At the PBE0-D3(BJ)//ωB97X-D3(BJ) level, the gas-phase dissociative ionization e⁻ + AlH2(NEtMe) → AlH2 + NEtMe⁺ (rearranged) + 2 e⁻ (remark: not checked against measurements) shows a thermochemical threshold energy at 0 K of 9.08 eV. According to r2SCAN with HSE06 band edges, a B-for-Dy substitution in dysprosium sesquioxide [Ia$\bar{3}$] (Wyckoff site 8a, coordination number 6 with O ligands, mean distance 2.28 Å, each chemical potential equal to the energy per atom of the pure element) (remark: the guest's 4f shell is frozen; not checked against measurements) has a formation energy with Fermi level in mid gap of 5.34 eV and a most stable charge with Fermi level in mid gap of 0.00 e. At the r2SCAN-D4//ωB97X-D3(BJ) level, gaseous Sc(OMe) (name: methoxoscandium) (remark: not checked against measurements) shows an adiabatic ionization energy of 5.88 eV, a vertical electron affinity of 0.39 eV, an adiabatic electron affinity of 0.50 eV and an anion vertical detachment energy of 0.62 eV. According to HSE06 on r2SCAN geometries, an O atom (bonded to 4 In at 2.12 to 2.36 Å) in a-In-Zn-O (cation ratio In:Zn = 5:1) (defect-free, melt-quenched sample 1) (remark: such values missed their lab check; a learned potential made the glass) has a quadrupole coupling C_Q of ¹⁷O of 3.05 MHz. According to HSE06 ΔSCF on r2SCAN geometries, an In atom (neighbours O at 2.07, 2.08, 2.10 and 2.13 Å; nearest metal Ga at 3.12 Å; 2.49 Å from the defect) at interstitial H (charge +1; as a hydroxyl; nearest metals Zn at 2.4 Å, In at 2.5 Å, Zn at 2.5 Å, In at 2.6 Å and In at 2.6 Å) in amorphous In-Ga-Zn oxide (In:Ga:Zn = 4:2:3) (remark: not checked against measurements; a learned potential made the glass; without the cell's charged background, about 0.2 eV higher per unit of positive charge) has a core-level In 3d binding-energy shift (relative to its element's mean in the defect-free film) of 0.40 eV. According to HSE06 (partly with r2SCAN force constants) + T-matrix and Boltzmann transport, a vacant N lattice site in β-Si₃N₄ (6h position of the nitrogen sublattice, defect charge +1, 1×10^20 defects per cm³, scattering by free carriers ignored) (remark: the same calculation in r2SCAN missed its lab check on dopants that give free carriers; the defect's scattering is probably a little low; this method makes the pure crystal's conductivity far too high; a lower structure may have been missed; this charge state may not be the stable one) has a lattice thermal conductivity at 300 K (perpendicular to c) of 65.6 W/(m K) and a lattice thermal conductivity at 300 K (along c) of 119 W/(m K). At the PBE0-D3(BJ)//ωB97X-D3(BJ) level, the electron-attachment-induced cleavage of vapor-phase TeOCl₂ into neutral TeCl₂ and the atomic oxygen anion (remark: not checked against measurements) shows a thermochemical threshold energy at 0 K of 2.25 eV. At the rev-vdW-DF2//r2SCAN+rVV10 level, bis(ethylcyclopentadienyl)ruthenium adsorbed on a full inhibitor layer of butanal (bound by butanal → C4H7O* + ½ H2; 5.6 per nm²), less one molecule per cell, on bare TiN(100) (1.78 nm² cell) (remark: not checked against measurements) shows a molecular adsorption energy (negative if bound) of -0.51 eV.